Task: estimate the r2SCAN+rVV10 result for the etch step *OH + *OH → *O + H2O(g) (H2O forming from OH and a neighbouring OH; once the site has reacted with 2 HCl) on bare bixbyite Y2O3(111) (1.94 nm² cell) (remark: not checked against measurements; a better way to the gas may need less).
Answer: energy required to desorb the volatile reaction product 1.39 eV

Q: What does PBEsol on HSE06 geometries give for Fe on Ga's site next to O on N's site in wurtzite GaN (P63mc) (charge 0, spin 2, about Cs symmetry, nucleus: Ga with 4 N at 1.90 to 1.96 Å, 3.28 Å from the atom with the most spin) (remark: the isotropic part lacks core polarization)?
A: The gallium-69 contact hyperfine constant is -7.68 MHz and the Ga-69 dipolar hyperfine constant A_dip (A∥ = A_iso + 2A_dip) is 0.53 MHz.

Q: What does DFT (PBEsol) give for the band of the symmetric C-H stretch of CH2 bonded to C and N (one mode per cell) at the reacting site after the step Si-H* + Hf(NEtMe)4 → Si-Hf(NEtMe)3* + HNEtMe on dimerized 2×1 (100) surface of Si0.5Ge0.5 with one hydrogen atom chemisorbed on each dimer atom (1.2 nm² cell) (remark: one random arrangement of the alloy; the product may have lower forms)?
A: The average length of the stretching bonds is 1.116 Å.

Q: What does r2SCAN+rVV10 give for non-centrosymmetric orthorhombic HfO2 (Pca2_1) with a cation-site Y fraction of 12.5%, a compensating O-site vacancy fraction of 3.12% and dopant clustering on adjacent sites (stress-free, Hf28Y4O62 cell, uniform polarization reversal through the tetragonal structure)?
A: The half of the polarisation reversal 2P_s along the c-axis is 38.2 μC cm⁻², the mean displacement of the anion sublattice relative to the cation sublattice is 0.414 Å and the effective charge per anion over the polarization reversal path is -2.01 e.

Task: estimate the HISS result for Si on Hf's site next to a vacancy of O in HfZrO4 (Pc) (on the O site with 2 Hf + 1 Zr neighbours at a mean 2.11 Å, net spin 0 μB at charge 0 and 1 μB at charge -1, in a metastable form at charge -1) (remark: it has rearranged away from the named sites; this method missed its lab check).
Answer: acceptor ionization energy (0/-) 5.78 eV and Ec − ε(0/-) 0.72 eV

Task: estimate the PBEsol on HSE06 geometries result for B on Al's site next to Zr on Al's site in wurtzite AlN (P63mc) (charge -1, spin 1, about Cs symmetry) (remark: sensitive to the k-mesh).
Answer: total net spin on aluminum atoms 0.57 electrons, total net spin on boron atoms 0.02 electrons, total net spin on nitrogen atoms 0.52 electrons and total net spin on zirconium atoms 0.88 electrons

Q: What does r2SCAN on HSE06 geometries give for a complex of a Ca dopant on an Al site and a Cl dopant on an O site in corundum (Al2O3) (charge +2, spin 1, about C1 symmetry, nucleus: Al with 6 O at 1.78 to 2.24 Å, 2.24 Å from the atom with the most spin) (remark: the isotropic part lacks core polarization)?
A: The ²⁷Al Fermi contact coupling A_iso is -8.45 MHz and the ²⁷Al anisotropic hyperfine constant b (A∥ = a + 2b) is 0.16 MHz.

Q: What does RPBE on rescaled rev-vdW-DF2 geometries give for Si diffusion into the Rh(110) surface (1.6 Si atoms/nm², from its most stable site on the surface to that 2.15 to 4.3 Å deep) (remark: not checked against measurements; a whole plane shifted sideways, so it may depend on the slab's size; the saddle leads to a state with a displaced host atom)?
A: The overall activation energy (no ZPE) is 3.52 eV.

Q: What does r2SCAN+rVV10 give for a single Ta adatom on Pt(111) under 1.5% of biaxial tension (remark: this method missed its lab check on metal adatoms; the slab's magnetism may be an artefact)?
A: The E_ads (vs. isolated atom, negative = bound) is -8.514 eV.

Task: estimate the HSE06 ΔSCF on r2SCAN+rVV10 geometries result for an O atom (in HO2; bonded to H and O, and to La of the surface; donating an H bond to O) of the adsorbed product of the step OH* + H2O2 → OOH* + H2O on La2O3(0001) (hexagonal, hydroxylated, 10.0 OH/nm²) (coverage 0.83 per nm²) (remark: its lab check passed, but had no case like this; one of several forms of this termination; the surface is metastable, as it has a lower form; the substrate's O line converged slowly; the product may have lower forms; a little less sure, as it converged slowly).
Answer: EB(O 1s) − EB(substrate O 1s) 4.46 eV

Task: estimate the r2SCAN meta-GGA result for interstitial N in 4H-SiC (P63mc) (4H polytype, charge -1).
Answer: on-site spring constant k_min of nitrogen in the most compliant direction 6.6 eV/Å², intermediate principal on-site spring constant k_mid of nitrogen 22.7 eV/Å² and on-site IFC of N (stiffest axis) 60.4 eV/Å²

Task: estimate the HSE06 hybrid DFT result for the As_Ga defect near the HfO2-on-GaAs(110) interface (1.1 Å into the GaAs from interface 2, the lower (110) face of GaAs against HfO2, at a site bonded to 3 As + 1 O) (remark: one site in one model; shallow levels aren't counted; includes a wider rearrangement of the stack; the defect moves or rebonds away from this site).
Answer: thermodynamically stable charge state for EF at the GaAs valence band maximum 2 e and stable charge q at the GaAs conduction-band edge Fermi level position -2 e

Task: estimate the binary-encounter-Bethe (BEB) theory on Hartree-Fock orbitals with an ωB97M-V threshold result for gaseous Si(NHtBu) (name: (tert-butylamido)silicon) (remark: this method missed its lab check).
Answer: maximum total electron ionization cross section σ_max 16.5 Å²

Task: estimate the PBE0-D3(BJ)//ωB97X-D3(BJ) result for the gas-phase ligand exchange RuOF4 + SiH2Cl2 → RuOClF3 + SiH2ClF (remark: not checked against measurements; DFT didn't confirm the whole path; a lower saddle may exist).
Answer: singlet TS enthalpy at 298 K with respect to the isolated reactants (step 2 of 2) 27.4 kJ mol⁻¹

Q: What does r2SCAN on HSE06 geometries give for a complex of a S dopant on an O site and a Sn dopant on a Si site in alpha-quartz SiO2 (P3_221) (charge +1, spin 1/2, about C1 symmetry, nucleus: O with 1 Si at 1.62 Å and 1 Sn at 1.91 Å, 3.04 Å from the atom with the most spin)?
A: The electric quadrupole interaction constant eQV_zz/h of O-17 is -5.50 MHz and the spin density integrated over the atom's Voronoi cell is 0.038 electrons.

Task: estimate the r2SCAN meta-GGA result for an O atom (bonded to 2 In and 1 Ga; 2.94 Å from the defect) at an O vacancy (charge +2; the missing O was bonded to 2 In and 1 Ga; nearest metals Ga at 2.0 Å, In at 2.0 Å, In at 2.5 Å, In at 3.4 Å and In at 3.4 Å) in amorphous In-Ga-O with In:Ga = 2:1 (remark: such values missed their lab check; a learned potential made the glass).
Answer: ¹⁷O C_Q 4.95 MHz and asymmetry parameter η of the electric field gradient tensor 0.61

Task: estimate the DLPNO-CCSD(T)/CBS//B3LYP-D4 plus ωB97M-V/SMD solvation result for In–As oxidation by H2O2(aq) in InAs modeled as the In(OH)2(H2O)-AsH2 cluster (no further explicit waters, etchant at 1 mol/L, multistep oxidation) (remark: this method missed its lab check; B3LYP-D4 and ωB97M-V disagree, so the saddle may be misplaced; the metal has fewer neighbors than in many solids, so may react far more easily than its film; the metal may hold too few waters; ωB97M-V's barriers on metals are below measured ones).
Answer: free energy of activation ΔG_act (25 °C, max. rise from reactants or any prior minimum) 102.4 kJ mol⁻¹ and log₁₀(k_TST/s⁻¹) per bond (25 °C, [etchant] = 1 M) -5.1

Q: What does PBEsol ΔSCF on r2SCAN+rVV10 geometries give for a C atom (bonded to 3 H and N; one of 4 alike) of intact adsorbed SiMe2(NMe2)2 on hydroxylated anatase TiO2(001) surface (4.7 terminal OH/nm²) (coverage 0.78 per nm²) (remark: not checked against measurements; the real surface's full reconstruction is left out; at best metastable, as a reacted form is lower)?
A: The C 1s core-level binding energy minus that of C bonded to 3 H and one N in SiMe2(NMe2)2(g) is -0.59 eV.

Q: What does rev-vdW-DF2//r2SCAN+rVV10 give for the etch step (*N)Si(OH)3 + H2O(g) + H2O(g) → *NH + H2O(g) + Si(OH)4(g) (H2O breaking the last Si-N back bond, with a second H2O as the proton's relay; once the site has reacted with 2 H2O; the site also has a dative bond to *NH2) on NH2/NH-terminated β-Si3N4(10-10) (4.5 NH2/nm², 4.5 NH/nm²) (1.32 nm² cell) (remark: r2SCAN+rVV10 missed its lab check on barriers; a barrierless path may exist; a higher saddle may lie on the way; a lower path may exist)?
A: The Ea (from the adsorbed state) is 1.13 eV, the barrier height relative to the separated reactants is -0.18 eV, the Ea,rev (from an intermediate) is 1.80 eV and the overall activation energy (maximum energy rise from any state to any later state, desorption included) is 1.79 eV.

Task: estimate the HSE06 hybrid DFT result for an Os dopant on a Ga site in GaAs (charge 0, spin 1/2, about C3v symmetry, nucleus: Ga with 4 As at 2.45 Å, 8.09 Å from the atom with the most spin, mean of 3 alike) (remark: sensitive to the k-mesh; the isotropic part lacks core polarization).
Answer: smallest-magnitude principal value of the ⁶⁹Ga hyperfine tensor 30.8 MHz, middle principal value of A(⁶⁹Ga) by magnitude 31.4 MHz and largest-magnitude principal value of the ⁶⁹Ga hyperfine tensor 34.0 MHz

Q: What does r2SCAN+rVV10 give for a single gold adatom at an A-type step, with its square microfacet, on Ti(0001) (remark: this method missed its lab check on barriers)?
A: The activation energy for adatom hopping on the upper terrace is 0.088 eV, the migration barrier along the step bottom, by hopping is 0.291 eV, the hopping barrier for interlayer transport down the step, measured from the upper-edge site is 0.528 eV, the Ehrlich-Schwoebel (ES) barrier, hopping mechanism, as descent saddle minus terrace saddle is 0.484 eV, the Ea for step descent by exchange (initial state at the upper step edge) is 0.230 eV and the additional step-edge barrier for exchange descent, taken as descent saddle energy minus terrace saddle energy is 0.186 eV.

Task: estimate the HSE06 on r2SCAN geometries result for an O atom (bonded to 2 In and 1 Ga; 3.92 Å from the defect) at interstitial H (charge +1; as a hydroxyl; nearest metals Ga at 2.3 Å, Ga at 2.4 Å, In at 2.5 Å, Ga at 3.0 Å and In at 3.0 Å) in amorphous In-Ga-O with In:Ga = 1:2 (remark: such values missed their lab check; a learned potential made the glass; the sign means little, as η is near 1).
Answer: ¹⁷O C_Q 4.44 MHz

Q: What does r2SCAN+rVV10 give for CO2 adsorbed on θ-TaN(0001) terminated by a complete layer of NH at the sites of the next N (coverage 1.12 per nm², intact) (remark: an idealized termination)?
A: The energy cost of deforming the surface to its adsorbed geometry is 0.01 eV, the deformation energy of the adsorbate is 0.00 eV, the interaction energy between the deformed adsorbate and the deformed surface is -0.21 eV, the ΔEc,nl on adsorption (nonlocal dispersion term) is -0.14 eV, the ΔZPVE upon adsorption is 0.01 eV and the highest normal-mode wavenumber of the adsorbate in the harmonic approximation is 2401 cm-1.

Task: estimate the rev-vdW-DF2 result for the reaction NiH(tmeda)Cl* → Ni(tmeda)Cl* + H* on Al-terminated NiAl(100) (tmeda: tetramethylethylenediamine) (remark: this method missed its lab check).
Answer: activation energy from the adsorbed reactant 0.50 eV